{"compound": "ordered KRu2As1.5P0.5", "space_group": "Amm2, #38", "method": "PBEsol", "bulk modulus K [GPa]": 43}
{"compound": "FeCo3Ni4", "space_group": "Immm, #71", "method": "r2SCAN", "density of states within about 0.2 eV of the Fermi energy [states/eV per atom]": 0.788, "spin polarization P close to the Fermi level [%]": -65.60, "largest local magnetic moment (spin contribution) [μ_B]": 2.942}
{"compound": "Pb3Cd2S2Te3", "space_group": "Cm, #8", "method": "r2SCAN", "remark": "doubtful: it includes the strain energy of another functional's geometry", "formation energy [eV per atom]": -0.5}
{"compound": "Sr5Ga5Pb", "space_group": "P-6m2, #187", "method": "r2SCAN", "crystallographic density Dx [g cm⁻³]": 5.399, "mean distance to the closest neighbouring atom [Å]": 3.058, "unit-cell parameter a [Å]": 5.788, "c lattice constant [Å]": 10.54, "average nearest-neighbor distance at the 5-coordinate Pb site [Å]": 3.401}